According to r2SCAN, V₁₈PtSi₁₈As₁₇ (P4mm) has a crystal density of 6.23 g/cc, an E_hull (compound itself excluded from the hull) of 63 meV per atom, a cohesive energy of the solid of 4.55 eV/atom and a N(EF) of 0.34 per eV per atom.
According to r2SCAN+rVV10, Sr3PbSe4 (I4/mmm) has a crystal density of 5.43 g/cc, an E_hull (compound itself excluded from the hull) of 2 meV per atom and a cohesive energy of the solid of 4.43 eV/atom.
At the r2SCAN+rVV10 level, TlGeTeO₆ (P312) shows a crystal density of 6.82 g/cc, an E_hull (compound itself excluded from the hull) of 14 meV per atom and a cohesive energy of the solid of 4.22 eV/atom.
According to r2SCAN+rVV10, the (102) surface of LaAsTe (Pnma) has a surface formation energy of 0.87 J/m².
According to r2SCAN+rVV10, SrSmInSeS3 (Pnma) has an atomic volume of 23.9 Å³ per atom.
At the r2SCAN level, PbScIn₅Hf(BO₃)₈ (R3) shows a bulk modulus B0 of 142 GPa.
According to r2SCAN, FeNi₂₄Ga₇ (Pm3̄m) has a shear modulus μ of 93 GPa and a Young's modulus of 243 GPa.
At the r2SCAN level, CaTaN₂ (Fd3̄m) shows a shear modulus μ of 161 GPa and a Young's modulus of 389 GPa.
According to r2SCAN, against HSE06's band edges, interstitial H in LiNbO3-type ZnTiO3 (R3c) has a position of the defect's donor level below E_CBM of 0.78 eV, an acceptor ionization energy ΔEA from the valence band edge of 3.98 eV, a depth of the deepest CTL from the closest band edge of 0.78 eV and a defect formation energy of the +1 hydrogen interstitial at the valence band edge with respect to gaseous H₂ of -1.79 eV.
According to r2SCAN+rVV10, against HSE06's band edges, a P-for-S substitution in Li₂CdSiS₄ (Pmn2₁) has a position of the defect's donor level below E_CBM of 2.57 eV, an acceptor ionization energy ΔEA from the valence band edge of 2.03 eV, a depth of the deepest CTL from the closest band edge of 1.89 eV, an acceptor-related emission peak energy of 1.45 eV and a classical energy barrier to non-radiative capture at the defect of 0.90 eV.
At the r2SCAN level, Hg₂CdZnS₄ (P222₁) shows an atomic volume of 24.1 Å³ per atom.
According to r2SCAN, KZr₃O₂N₂ (P3̄m1) has a crystal density of 5.92 g/cc, an E_hull (compound itself excluded from the hull) of 79 meV per atom, a cohesive energy of the solid of 6.45 eV/atom and a N(EF) of 0.25 per eV per atom.
According to r2SCAN+rVV10, Ga6Te5Se (Cmc21) has a shear modulus μ of 17 GPa and a Young's modulus of 42 GPa.
At the r2SCAN level, RuP (P-1) shows a magnetic moment per atom of 0.00 μ_B/atom.
According to PBEsol, LiCuAl (P3m1) has a magnetic moment per atom of 0.00 μ_B/atom.
At the r2SCAN level, Zr₂₄O₇N₂₀ (P3̄1m) shows an atomic volume of 12.1 Å³ per atom.